DFT results

Within PBE+D3(BJ)+U, ZnPbTe2 (space group #187) is found to have a harmonic average of the effective mass of holes over crystal directions of 0.443 m_e.

cubic perovskite strontium zirconate (+2% biaxial strain parallel to (111)) was studied in PBEsol, where its harmonic average of the effective mass of holes over crystal directions equals 1.281 m_e, its E_strain equals 9.072 meV atom⁻¹ and its average in-plane normal stress (+ tensile, − compressive) equals 5.428 GPa.

Within PBEsol, Ta2LiNaO6 (space group #146) is found to have a harmonic average of the effective mass of holes over crystal directions of 2.314 m_e.

Rb2FBr (space group #127) ([100] axis strained uniaxially by -0.5%) was studied in r2SCAN (remark: doubtful), where its harmonic average of the effective mass of holes over crystal directions equals 1.085 m_e.

Within PBEsol, Mg3STe2 (space group #164) is found to have a harmonic average of the effective mass of holes over crystal directions of 0.318 m_e.

ScPb2TaO6 (space group Pmm2) (-1% uniaxial strain along [001]) was studied in PBE (remark: doubtful), where its harmonic average of the effective mass of holes over crystal directions equals 0.576 m_e.

Within SCAN, Al4ZnMgO8 (space group #216) (remark: doubtful) is found to have a harmonic average of the effective mass of holes over crystal directions of 1.098 m_e.

Within revTPSS, wurtzite-stannite Cu2MgSiSe4 ([100] axis strained uniaxially by -1.5%) is found to have a harmonic average of the effective mass of holes over crystal directions of 0.473 m_e.